ordered Sc0.5In0.5N (Pmn21) / LDA / computed direct gap E_g,dir: 1.591 eV
ordered RuGe0.75Sn0.25 (R3), (0001)-plane biaxial strain: +0.8% / PBE / average volume per atom: 15.6 A^3/atom
ordered Hf0.75Ti0.25O2 (Amm2) / PBEsol / average volume per atom: 10.5 A^3/atom
TaWCo6 (P-6m2) / rSCAN / density of states N(E) averaged over approximately E_F ± 0.2 eV: 0.870 states/eV per atom
ordered W0.5Mo0.5S2 (Pm), (001)-plane biaxial strain: +1% / PET-OMAD-S+D3(BJ) (machine-learned potential) / average volume per atom: 16.6 A^3/atom
MgZn2Se3 (P3m1), using the MgZn2S3 cell parameters / HSE06@PBE / computed energy gap: 3.26 eV
InGa2AsSb2 (I-4m2) / PBE / average volume per atom: 29.9 A^3/atom
Yb2RbTlS2Se2 (R3m), (0001)-plane biaxial strain: -3.6% / PBEsol / mean biaxial stress (tension positive): -2.655 GPa
PbZnSSe (Pmm2) / PET-OMat-S (machine-learned potential) (remark: without LO-TO splitting) / highest-frequency Γ mode without LO–TO splitting: 306 cm⁻¹
LaAlTe3 (I-4m2) / r2SCAN (remark: doubtful: it includes the strain energy of another functional's geometry) / formation enthalpy: -1.08 eV/atom
Mn2Fe3Pt4Ni3 (Amm2) / MACE-MPA-0 (machine-learned potential) / frequency of the lowest Γ-point optical mode (negative values denote imaginary frequencies): 73.88 cm⁻¹
Ca3ZnF8 (Cmmm), -3.6% (100) biaxial strain, out-of-plane dimension fixed / PBEsol / electron effective mass m*: 0.58 m₀
Pb4SnSe5 (I4/mmm), +1.6% biaxial strain in the (001) plane / PBEsol / lattice parameter a: 4.361 angstrom / c-axis length: 30.29 angstrom / calculated density: 7.738 g/cm³ / average nearest-neighbor distance ⟨d_NN⟩: 3.010 angstrom / shortest Se–neighbor distance in the first coordination shell: 2.971 angstrom / largest Se–ligand distance in the first coordination shell: 3.084 angstrom
ErGa2 (P6/mmm), (10-10)-plane biaxial strain: -0.5% / PBEsol / density of states N(E) averaged over approximately E_F ± 0.2 eV: 3.274 states/eV per atom / average Fermi velocity: 0.894 10⁵ m/s / spin polarization P close to the Fermi level: -85.58 % / largest local magnetic moment (spin contribution): 2.471 μB / elastic strain energy: 44.06 meV atom⁻¹ / mean biaxial stress (tension positive): -0.620 GPa
GeSi4C5 (P3m1) / PBE+D2 / electron effective mass m*: 0.37 m₀
ordered In0.5Ga0.5N (P-4m2), under uniaxial strain of +2% in the [100] direction / PBE / elastic strain energy: 3.176 meV atom⁻¹ / applied uniaxial stress (σ > 0 for tension): 3.682 GPa
WSSe (P-6m2) / vdW-DF-cx (remark: doubtful: it includes the strain energy of another functional's geometry) / formation enthalpy: -0.76 eV/atom
ordered Hf0.5Ti0.5O2 (P21/c) / LDA / average volume per atom: 11.1 A^3/atom
HfWN2 (P-3m1) / PBE / density of states N(E) averaged over approximately E_F ± 0.2 eV: 0.219 states/eV per atom / average Fermi velocity: 4.075 10⁵ m/s
SrTi2PbO6 (P4/mmm), external pressure of 2 GPa / HSE06 / computed energy gap: 3.28 eV; vs experiment: Pb0.5Sr0.5TiO3 (alloy): optical gap = 3.55 eV (film)
TaGe2 (P6222), +1.5% biaxial strain in the (0001) plane / PBEsol / computed energy gap: 0.00 eV; vs experiment: unstrained TaGe2 (C40, P6222): band gap = 0 eV (a metal, no gap)
Mg4Ta2S9 (P-3c1) / PBEsol / frequency of the lowest Γ-point optical mode (negative values denote imaginary frequencies): 35.28 cm⁻¹
Au5Ag2 (R-3m), (0001)-plane biaxial strain: -1.5% / PBE / lattice parameter a: 2.874 angstrom / c-axis length: 51.71 angstrom / calculated density: 16.16 g/cm³ / average nearest-neighbor distance ⟨d_NN⟩: 2.874 angstrom / shortest Au–neighbor distance in the first coordination shell: 2.874 angstrom / largest Au–ligand distance in the first coordination shell: 2.997 angstrom
PdAuAg6 (P4/mmm), (001)-plane biaxial strain: -0.8% / PBEsol / density of states N(E) averaged over approximately E_F ± 0.2 eV: 0.225 states/eV per atom / elastic strain energy: 0.860 meV atom⁻¹ / mean biaxial stress (tension positive): -0.901 GPa
Ru2CoSn (P4/mmm) / PBEsol / calculated density: 11.07 g/cm³ / average nearest-neighbor distance ⟨d_NN⟩: 2.614 angstrom
CeCu2SiGe (I4mm), +1.6% (100) biaxial strain, out-of-plane dimension fixed / PET-OMat-S (machine-learned potential) / elastic strain energy: 6.403 meV atom⁻¹ / mean biaxial stress (tension positive): 3.632 GPa
2H-SiC (P63mc), -0.75% biaxial strain in the (0001) plane / Vashishta (force field) / frequency of the lowest Γ-point optical mode (negative values denote imaginary frequencies): 259.9 cm⁻¹
GeSn6C (Pm) / LDA / formation enthalpy: 0.43 eV/atom
ordered Mg0.75Zn0.25O (Cmmm), under uniaxial strain of +1.5% in the [100] direction, other dimensions fixed / PBE / elastic strain energy: 1.813 meV atom⁻¹ / applied uniaxial stress (σ > 0 for tension): 4.286 GPa
ordered W0.5Mo0.5O3, 2D form, ε_biax = +3% in plane / r2SCAN / computed direct gap E_g,dir: 3.144 eV
Al3As2Sb (Imm2), (001)-plane biaxial strain: -1% / PBEsol / average volume per atom: 24.7 A^3/atom
NiAgIn (P63/mmc) / MACE-MPA-0 (machine-learned potential) / average volume per atom: 17.1 A^3/atom